{"formula": "β-gallium sesquioxide", "sg": "C2/m", "case": "Li_Ga-V_O associate, 3 Ga around the O site (mean 1.91 Å) and 6 O around the Ga site (mean 2.00 Å), M = 1 μ_B for charge -1, 0 μ_B for charge -2, charge -2 in its metastable form", "xc": "HISS + one-dimensional multiphonon theory with HSE06 coupling", "remark": "one charge is never the lowest (negative U); one vibration describes it poorly; the host also self-traps holes; other routes probably dominate; such values missed their lab check badly, and real capture can be far faster", "σp (direct multiphonon, 300 K, q = -2) [cm²]": 2.3e-22}
{"formula": "wurtzite-structure GaN containing 8.33 at.% strontium and 8.33 at.% hafnium relative to total cations", "case": "zero external stress, random alloy modelled by one Ga₄₀Sr₄Hf₄N₄₈ SQS", "xc": "HSE06", "remark": "not checked against measurements", "vL along c at constant D [km s⁻¹]": 6.91}
{"formula": "the reaction SiH2Cl2* → SiH2Cl* + Cl* on Ni-terminated δ-Ni2Si(100) (axes b < a < c) precovered with 5.7 CO per nm²", "case": "1.05 nm² cell", "xc": "harmonic transition-state theory on rev-vdW-DF2", "remark": "this method missed its lab check on clean surfaces' barriers; the layer rearranges into a higher form than its reference, and a lower one may exist; an adsorbed state may be short-lived; the barrier may be too high, as the path starts above the reactants' lowest state; the saddle has no imaginary mode on a rigid slab; the barrier may be too low, as DFT didn't follow the whole path", "log10 of the forward rate coefficient in s⁻¹ at 200 °C": 2.0, "log10 of the forward rate coefficient in s⁻¹ at 300 °C": 3.9, "log10 of the forward rate coefficient in s⁻¹ at 400 °C": 5.2}
{"formula": "interstitial Pt in amorphous ZrB₂", "case": "relaxed from the largest voids, site-averaged", "xc": "r2SCAN", "remark": "this method missed its lab check; a learned potential made the glass; single hops understate the barrier to diffusion", "Em of the easiest single hop [eV]": 2.19, "transition-state solution energy for the easiest hop, relative to bulk platinum [eV]": 1.31}
{"formula": "fluorinated anatase TiO2(001), with 4.7 terminal F per nm², after replacing 3.1 O per nm² by 2 F each", "case": "1.28 nm² cell", "xc": "r²SCAN+rVV10", "remark": "a rebuilt layer, which a real surface needn't reach", "highest occupied state of the slab's upper half relative to the vacuum level [eV]": -9.06, "E_CBM − E_vac for the slab's top half [eV]": -6.31}
{"formula": "Si(100)-(2×1), with one H on each dimer atom", "case": "reaction Si-H* + ZrI4 → Si-ZrI3* + HI (ligand exchange on a hydrogen-ended surface), 1.18 nm² cell", "xc": "transition-state theory on HSE06-D3(BJ)//r²SCAN+rVV10", "remark": "not checked against measurements", "log10 of the number of barrier crossings per second per free site from the gas at 1 Torr and 100 °C": -9.0, "log10 of the number of barrier crossings per second per free site from the gas at 1 Torr and 200 °C": -7.2, "log10 of the number of barrier crossings per second per free site from the gas at 1 Torr and 300 °C": -5.9, "log10 of the number of barrier crossings per second per free site from the gas at 1 Torr and 400 °C": -5.0, "log10 surface reaction rate constant (s⁻¹, from the adsorbed state, 100 °C)": -6.5, "log10 surface reaction rate constant (s⁻¹, from the adsorbed state, 200 °C)": -2.5}
{"formula": "m-hafnium(IV) oxide", "case": "Ca_Hf-Nb_Hf associate, charge -2, spin 1/2, about C1 symmetry, nucleus: O with 1 Hf at 1.98 Å, 1 Nb at 1.99 Å and 1 Ca at 2.33 Å, 1.99 Å from the atom with the most spin", "xc": "DD-PBE0 on HSE06 geometries", "isotropic hyperfine interaction with the oxygen-17 nucleus [MHz]": 3.65, "anisotropic ¹⁷O hyperfine coupling constant b (A∥ = a + 2b) [MHz]": -5.41, "∫(ρ↑ − ρ↓) dV over the atom's Voronoi cell [electrons]": 0.045}
{"formula": "a C dangling bond (backed by three Si) near the interface of Al2O3 on 4H-SiC(0001)", "case": "1.0 Å into the 4H-SiC from interface 2, the C face, (000-1), of 4H-SiC against Al2O3, total charge 0, reaction: C• + H2 → C-H + H", "xc": "HSE06", "remark": "one path at one site in one model; the dangling bond's spin starts on another atom; an end point may not be fully relaxed; this method missed its lab check", "ΔE of reaction, isolated reactants to isolated products [eV]": 0.32}
{"formula": "In-Zn-O in the amorphous phase (In:Zn at. ratio 5:1)", "case": "O atom (bonded to 5 In at 2.12 to 2.62 Å), defect-free, melt-quenched sample 4", "xc": "r²SCAN with semicore states", "remark": "such values missed their lab check; a learned potential made the glass", "¹⁷O C_Q [MHz]": 3.72}
{"formula": "β-Si₃N₄(0001) functionalized with 6.0 NH₂ and 6.0 NH per square nanometer", "case": "reaction N-H* + N-Ti(NMe2)3* → (N)2Ti(NMe2)2* + HNMe2 (later ligand exchange; following N-H* + Ti(NMe2)4 → N-Ti(NMe2)3* + HNMe2; the grafted Ti is bonded to one NH of the surface), computational cell spanning 1.50 nm^2", "xc": "r²SCAN+rVV10", "remark": "may be largely strain", "change in zero-point energy on reaction to the separated products [eV]": -0.04}
{"formula": "polar orthorhombic ZrO₂ (space group 29) with cation-site Ga at 6.25% and compensating O vacancies on 1.56% of the O sublattice", "case": "in-plane lattice fixed to the polar phase's (111) plane at 0% biaxial strain, most stable orientation of this phase, one Zr₃₀Ga₂O₆₃ special quasirandom structure", "xc": "HSE06 on r²SCAN+rVV10 geometries", "remark": "not checked against measurements", "calculated E_gap (counting any defect levels) [eV]": 5.14}
{"formula": "4H-carborundum", "case": "Ptᵢ defect, 4H polytype, charge -1, spin 1/2, about C1 symmetry, nucleus: C with 4 Si at 1.85 to 1.89 Å, 1.85 Å from the atom with the most spin", "xc": "PBEsol on HSE06 geometries", "isotropic ¹³C hyperfine coupling constant [MHz]": 19.9, "dipolar ¹³C hyperfine coupling constant T (A∥ = a_iso + 2T) [MHz]": 3.60, "∫(ρ↑ − ρ↓) dV over the atom's Voronoi cell [electrons]": 0.043}